Simulation summary

SnMo3S5Te3 in P3m1 / HSE06+D3(BJ) / Voigt–Reuss–Hill shear modulus 37.22 GPa / E_VRH 90.58 GPa / elastic constant C11 176.2 GPa / elastic constant C12 49.07 GPa / elastic constant C13 11.30 GPa / elastic constant C33 61.21 GPa
Ba2AlTaO6 in P4/mmm / PBEsol / Voigt–Reuss–Hill shear modulus 114.8 GPa / E_VRH 281.9 GPa / elastic constant C11 343.9 GPa / elastic constant C12 105.4 GPa / elastic constant C13 106.3 GPa
Fr2Li3I2Br3 in C2/m / PET-MAD-S 1.6+D3(BJ) (machine-learned potential) / Voigt–Reuss–Hill shear modulus 8.27 GPa / E_VRH 21.04 GPa / largest normal-mode wavenumber at the simulation cell's Brillouin-zone center 336.1 cm⁻¹ / Poisson's ratio (Hill) 0.273 / longitudinal acoustic velocity (polycrystalline average) 2.385 km/s / speed of sound (shear waves, polycrystal) 1.333 km/s
MgCdZnTe3 in Imm2 / PET-MAD-S 1.6 (machine-learned potential) / Voigt–Reuss–Hill shear modulus 16.40 GPa / E_VRH 43.26 GPa / Poisson's ratio (Hill) 0.319 / longitudinal acoustic velocity (polycrystalline average) 3.509 km/s / speed of sound (shear waves, polycrystal) 1.810 km/s / θD from elastic constants 189.4 K
RbKBaSrCl6 in R3 / PET-OMAD-S+D3(BJ) (machine-learned potential) / Voigt–Reuss–Hill shear modulus 9.32 GPa / E_VRH 24.52 GPa / elastic constant C11 36.92 GPa / elastic constant C12 24.72 GPa / elastic constant C13 13.91 GPa / elastic constant C33 27.03 GPa
Ni4AuGa3 in P4/mmm / SevenNet-l3i5 (machine-learned potential) / Voigt–Reuss–Hill shear modulus 24.96 GPa / E_VRH 71.04 GPa / elastic constant C11 185.1 GPa / elastic constant C12 132.1 GPa / elastic constant C13 145.3 GPa / elastic constant C33 171.0 GPa
MgLiCuZn in F-43m / HSE06 / Voigt–Reuss–Hill shear modulus 18.43 GPa / E_VRH 49.13 GPa / elastic constant C11 54.74 GPa / elastic constant C12 46.11 GPa / elastic constant C44 42.94 GPa / Poisson's ratio (Hill) 0.333
Sr4Pt in P2/m / PET-OMat-S (machine-learned potential) / Voigt–Reuss–Hill shear modulus 7.97 GPa / E_VRH 20.19 GPa / Poisson's ratio (Hill) 0.267 / longitudinal acoustic velocity (polycrystalline average) 2.527 km/s / speed of sound (shear waves, polycrystal) 1.425 km/s / θD from elastic constants 131.6 K
Ti6RhNi in Pm-3 / MACE-MPA-0 (machine-learned potential) / Voigt–Reuss–Hill shear modulus 29.77 GPa / E_VRH 83.10 GPa / elastic constant C11 160.8 GPa / elastic constant C12 119.0 GPa / elastic constant C44 37.70 GPa / Poisson's ratio (Hill) 0.396
YCo2Zn in R3m / PET-OMat-S (machine-learned potential) / Voigt–Reuss–Hill shear modulus 40.79 GPa / E_VRH 106.1 GPa / elastic constant C11 172.3 GPa / elastic constant C12 72.65 GPa / elastic constant C13 53.58 GPa / elastic constant C33 114.8 GPa
Cu3Al2GaS6 in C2/m / PBEsol / Voigt–Reuss–Hill shear modulus 23.41 GPa / E_VRH 64.04 GPa / largest normal-mode wavenumber at the simulation cell's Brillouin-zone center 465.3 cm⁻¹ / mixing energy relative to CuGaS2 and CuAlS2 in the R-3m structure 1.218 meV/atom / Poisson's ratio (Hill) 0.368 / longitudinal acoustic velocity (polycrystalline average) 5.434 km/s
Hg2Zn2Se3Te in Pm / PET-OMAD-S (machine-learned potential) / Voigt–Reuss–Hill shear modulus 17.87 GPa / E_VRH 48.07 GPa / Poisson's ratio (Hill) 0.345 / longitudinal acoustic velocity (polycrystalline average) 3.298 km/s / speed of sound (shear waves, polycrystal) 1.605 km/s / θD from elastic constants 179.4 K